HSE06 hybrid DFT predicts that wurtzite Al₀.₇₅Sc₀.₂₅N with 8.33% Hf on the cation sublattice and 8.33% C on the anion sublattice (stress-free, one quasi-random Al32Sc12Hf4C4N44 cell) has a clamped static relative permittivity perpendicular to the c axis of 9.69 and an ε_zz (static, z ∥ c) at constant strain of 15.44.